Within r2SCAN+rVV10, NH3 adsorbate on a clean amorphous HfO2 substrate (0.84 intact molecules per nm²) (remark: one small patch, and a learned potential made the glass) is found to have a surface distortion energy of 0.28 eV, a deformation energy of the adsorbate of 0.01 eV, an E_int between the deformed adsorbate and surface of -2.16 eV, a ΔEc,nl on adsorption (nonlocal dispersion term) of -0.16 eV, an adsorption ΔZPE of 0.13 eV and a highest adsorbate harmonic frequency of 3542 cm^-1.